Within r²SCAN + T-matrix and Boltzmann transport, Fe on B's site in cubic BAs in F-43m (charge +1, no free-carrier scattering, 1e20 defects/cm³) (remark: this method missed its lab check on dopants that give free carriers) is found to have a mean inverse phonon lifetime at 1.5 THz from defect-induced force-constant changes alone of 0.19 ns⁻¹, a mean inverse phonon lifetime at 2 THz from defect-induced force-constant changes alone of 0.62 ns⁻¹, a mean inverse phonon lifetime at 3 THz from defect-induced force-constant changes alone of 3.7 ns⁻¹, a mean inverse phonon lifetime at 4 THz from defect-induced force-constant changes alone of 50 ns⁻¹, a mean inverse phonon lifetime at 6 THz from defect-induced force-constant changes alone of 56 ns⁻¹ and a mean inverse phonon lifetime at 8 THz from defect-induced force-constant changes alone of 28 ns⁻¹. A Zr dopant on a C site in 3C-SiC in F-43m (neutral, Zr relaxed off the site, like an interstitial beside a vacancy, 1e20 defects/cm³) was studied in HSE06 (partly with r²SCAN force constants) + T-matrix and Boltzmann transport (remark: the same calculation in r2SCAN missed its lab check; from a small supercell, whose images affect the defect strongly), where its mean inverse phonon lifetime at 2 THz from defect-induced force-constant changes alone equals 0.65 ns⁻¹, its mean inverse phonon lifetime at 3 THz from defect-induced force-constant changes alone equals 6.5 ns⁻¹, its mean inverse phonon lifetime at 4 THz from defect-induced force-constant changes alone equals 210 ns⁻¹, its mean inverse phonon lifetime at 6 THz from defect-induced force-constant changes alone equals 96 ns⁻¹, its mean inverse phonon lifetime at 8 THz from defect-induced force-constant changes alone equals 200 ns⁻¹ and its mean inverse phonon lifetime at 12 THz from defect-induced force-constant changes alone equals 150 ns⁻¹. Se on O's site in MgO in Fm-3m (neutral, 1e20 defects/cm³) was studied in PBEsol (partly with r²SCAN force constants) + T-matrix and Boltzmann transport (remark: the same calculation in r2SCAN missed its lab check), where its mean inverse phonon lifetime at 2 THz from defect-induced force-constant changes alone equals 0.26 ns⁻¹, its mean inverse phonon lifetime at 3 THz from defect-induced force-constant changes alone equals 1.8 ns⁻¹, its mean inverse phonon lifetime at 4 THz from defect-induced force-constant changes alone equals 8.7 ns⁻¹, its mean inverse phonon lifetime at 6 THz from defect-induced force-constant changes alone equals 210 ns⁻¹, its mean inverse phonon lifetime at 8 THz from defect-induced force-constant changes alone equals 180 ns⁻¹ and its mean inverse phonon lifetime at 12 THz from defect-induced force-constant changes alone equals 240 ns⁻¹. Fe on Al's site in wurtzite AlN in P63mc (charge +1, 4 unpaired electrons, no free-carrier scattering, 1e20 defects/cm³) was studied in HSE06 (partly with r²SCAN force constants) + T-matrix and Boltzmann transport (remark: the same calculation in r2SCAN missed its lab check on dopants that give free carriers; the defect's scattering is probably a little low; leaves out scattering by the defect's spin or reorientation), where its mean inverse phonon lifetime at 2 THz from defect-induced force-constant changes alone equals 0.71 ns⁻¹, its mean inverse phonon lifetime at 3 THz from defect-induced force-constant changes alone equals 3.5 ns⁻¹, its mean inverse phonon lifetime at 4 THz from defect-induced force-constant changes alone equals 11 ns⁻¹, its mean inverse phonon lifetime at 6 THz from defect-induced force-constant changes alone equals 48 ns⁻¹, its mean inverse phonon lifetime at 8 THz from defect-induced force-constant changes alone equals 57 ns⁻¹ and its mean inverse phonon lifetime at 12 THz from defect-induced force-constant changes alone equals 71 ns⁻¹. Within PBEsol (partly with r²SCAN force constants) + T-matrix and Boltzmann transport, a Ni dopant on a Zn site in ZnO (charge +1, 3 unpaired electrons, no free-carrier scattering, 1e20 defects/cm³) (remark: the same calculation in r2SCAN missed its lab check on dopants that give free carriers; the defect's scattering is probably a little low; leaves out scattering by the defect's spin or reorientation) is found to have a mean inverse phonon lifetime at 1.5 THz from defect-induced force-constant changes alone of 0.31 ns⁻¹, a mean inverse phonon lifetime at 2 THz from defect-induced force-constant changes alone of 0.98 ns⁻¹, a mean inverse phonon lifetime at 3 THz from defect-induced force-constant changes alone of 11 ns⁻¹ and a mean inverse phonon lifetime at 4 THz from defect-induced force-constant changes alone of 13 ns⁻¹. Within r²SCAN + T-matrix and Boltzmann transport, a C dopant on an O site in monoclinic Ga2O3 (threefold (two tetrahedral Ga neighbors) O site, neutral, C relaxed off the site, 1e20 defects/cm³) (remark: this method missed its lab check; the longest shear waves are probably too slow) is found to have a mean inverse phonon lifetime at 1 THz from defect-induced force-constant changes alone of 0.21 ns⁻¹. Within r²SCAN + T-matrix and Boltzmann transport, interstitial Fe in C in Fd-3m (charge -2, no free-carrier scattering, 1e20 defects/cm³) (remark: this method missed its lab check on dopants that give free carriers) is found to have a mean inverse phonon lifetime at 4 THz from defect-induced force-constant changes alone of 0.89 ns⁻¹, a mean inverse phonon lifetime at 6 THz from defect-induced force-constant changes alone of 5.2 ns⁻¹, a mean inverse phonon lifetime at 8 THz from defect-induced force-constant changes alone of 20 ns⁻¹, a mean inverse phonon lifetime at 12 THz from defect-induced force-constant changes alone of 130 ns⁻¹, a mean inverse phonon lifetime at 16 THz from defect-induced force-constant changes alone of 260 ns⁻¹ and a mean inverse phonon lifetime at 24 THz from defect-induced force-constant changes alone of 210 ns⁻¹. Within r²SCAN + T-matrix and Boltzmann transport, a Cu dopant on an Al site in α-Al2O3 (charge -2, Cu relaxed off the site, no free-carrier scattering, 1e20 defects/cm³) (remark: this method missed its lab check on dopants that give free carriers; the defect's scattering is probably a little low) is found to have a mean inverse phonon lifetime at 2 THz from defect-induced force-constant changes alone of 0.77 ns⁻¹, a mean inverse phonon lifetime at 3 THz from defect-induced force-constant changes alone of 4.4 ns⁻¹, a mean inverse phonon lifetime at 4 THz from defect-induced force-constant changes alone of 77 ns⁻¹, a mean inverse phonon lifetime at 6 THz from defect-induced force-constant changes alone of 140 ns⁻¹, a mean inverse phonon lifetime at 8 THz from defect-induced force-constant changes alone of 160 ns⁻¹ and a mean inverse phonon lifetime at 12 THz from defect-induced force-constant changes alone of 170 ns⁻¹.